Calculated properties

the reaction Zr(CH3O)(MeCp)2(CH3)(g) + Si2H6(g) → ZrSi2(s) + MeCpH(g) + cyclo[C(CH2)CHCHCHCH](g) + 1/2 C2H4(g) + HCHO(g) + 4 H2(g), MeCpH: 1-methylcyclopentadiene by rev-vdW-DF2 (remark: this method missed its lab check, putting depositions too far uphill) -> reaction energy (electronic) 4.09 eV, reaction Gibbs energy at 200 °C with all gaseous species at partial pressures of 1 bar 0.26 eV, reaction Gibbs energy at 300 °C with all gaseous species at partial pressures of 1 bar -0.43 eV, reaction Gibbs energy at 400 °C with all gaseous species at partial pressures of 1 bar -1.12 eV
reaction TiCpCl3(g) + 7/2 SiH3CH3(g) → TiSi2(s) + 17/6 CH3CCH(g) + 3/2 SiCl2(g) + 22/3 H2(g) by r²SCAN+rVV10//rev-vdW-DF2 (remark: this method missed its lab check, putting depositions too far uphill) -> reaction energy (electronic) 10.66 eV, reaction Gibbs energy at 200 °C with all gaseous species at partial pressures of 1 bar 5.48 eV, reaction Gibbs energy at 300 °C with all gaseous species at partial pressures of 1 bar 4.57 eV, reaction Gibbs energy at 400 °C with all gaseous species at partial pressures of 1 bar 3.64 eV
deposition of solid CoSi$_{2}$ by CoH(PF$_{3}$)$_{4}$(g) + Si$_{2}$Cl$_{6}$(g) + 5/2 H$_{2}$(g) → CoSi$_{2}$(s) + 4 PF$_{3}$(g) + 6 HCl(g) by r²SCAN+rVV10//rev-vdW-DF2 (remark: this method missed its lab check, putting depositions too far uphill) -> reaction energy (electronic) 6.14 eV, reaction Gibbs energy at 200 °C with all gaseous species at partial pressures of 1 bar 1.78 eV, reaction Gibbs energy at 300 °C with all gaseous species at partial pressures of 1 bar 0.94 eV, reaction Gibbs energy at 400 °C with all gaseous species at partial pressures of 1 bar 0.12 eV
reaction Ti(N(CH3)2)4(g) + SiH3N(CH3)2(g) → TiSi(s) + HN(CH3)2(g) + 4 CH3NCH2(g) + 3 H2(g) by r²SCAN+rVV10//rev-vdW-DF2 (remark: this method missed its lab check, putting depositions too far uphill) -> reaction energy (electronic) 5.71 eV, reaction Gibbs energy at 200 °C with all gaseous species at partial pressures of 1 bar 1.20 eV, reaction Gibbs energy at 300 °C with all gaseous species at partial pressures of 1 bar 0.40 eV, reaction Gibbs energy at 400 °C with all gaseous species at partial pressures of 1 bar -0.41 eV